Calculated properties

cubic SbTi3 ((001) plane strained biaxially by -1.6%) was studied in PBEsol, where its density of states within about 0.2 eV of the Fermi energy equals 1.620 states/eV per atom, its strain energy per atom equals 8.529 meV/atom and its mean biaxial stress (tension positive) equals -4.379 GPa.

Within r2SCAN+rVV10, Hf2ZrSe3Te3 (space group P3m1) is found to have a density of states within about 0.2 eV of the Fermi energy of 0.163 states/eV per atom.

Ag7Ni2 (space group I4/mmm, #139) (starting from the Immm structure) was studied in r²SCAN, where its density of states within about 0.2 eV of the Fermi energy equals 0.458 states/eV per atom, its highest spin magnetic moment among all atomic sites equals 0.585 Bohr magnetons and its structural energy difference relative to the I4/mmm form equals -71.77 meV/atom.

Co4Fe2MnPd2 (space group P3m1, #156) was studied in MS0, where its density of states within about 0.2 eV of the Fermi energy equals 0.686 states/eV per atom, its spin polarization around the Fermi energy equals -41.65 % and its highest spin magnetic moment among all atomic sites equals 3.072 Bohr magnetons.

Within r²SCAN, RuNiPtGa (space group F-43m) is found to have a density of states within about 0.2 eV of the Fermi energy of 1.454 states/eV per atom and an average vF of 1.606 10⁵ m/s.

Within rVV10, PdNb2S6 (space group C2/m) (+1% uniaxial strain along [010]) is found to have a density of states within about 0.2 eV of the Fermi energy of 0.157 states/eV per atom, a strain energy per atom of 0.896 meV/atom and a longitudinal stress in uniaxial tension (+) or compression (−) of 1.487 GPa.

HfZr2STe5 (space group Cm) (-1% biaxial strain in the (001) plane) was studied in HSE06+D3(BJ), where its density of states within about 0.2 eV of the Fermi energy equals 0.122 states/eV per atom.

AlMo8 (space group I4/mmm, #139) was studied in LDA, where its density of states within about 0.2 eV of the Fermi energy equals 0.560 states/eV per atom.

Bi5Hg2Pb (space group Cm, #8) was studied in WC, where its density of states within about 0.2 eV of the Fermi energy equals 0.483 states/eV per atom.

Within HSE12s, Se2TeTi (space group Pm, #6) (remark: doubtful: the average over energy may be far from the value at the Fermi level itself, and can even change the other way) is found to have a density of states within about 0.2 eV of the Fermi energy of 0.102 states/eV per atom.

Within r²SCAN, AlOSc3 (space group Pm-3m, #221) ((111) plane strained biaxially by -1.5%) is found to have a density of states within about 0.2 eV of the Fermi energy of 0.636 states/eV per atom, a strain energy per atom of 5.850 meV/atom and a mean biaxial stress (tension positive) of -3.662 GPa.

CoGe4Ni2 (space group R-3m, #166) (using the PdNi2Ge4 cell parameters) was studied in r²SCAN, where its density of states within about 0.2 eV of the Fermi energy equals 0.436 states/eV per atom.

Hf2InP (space group P6_3/mmc, #194) ((0001) plane strained biaxially by -0.75%) was studied in SCAN+rVV10, where its density of states within about 0.2 eV of the Fermi energy equals 0.276 states/eV per atom.

Within r²SCAN, Al4Ir2Rh (space group R-3m, #166) is found to have a density of states within about 0.2 eV of the Fermi energy of 0.404 states/eV per atom.

Al2C2NZr5 (space group R-3m, #166) was studied in PBEsol, where its density of states within about 0.2 eV of the Fermi energy equals 0.322 states/eV per atom.

MoNbSe4 (space group Pm, #6) was studied in vdW-DF, where its density of states within about 0.2 eV of the Fermi energy equals 0.697 states/eV per atom.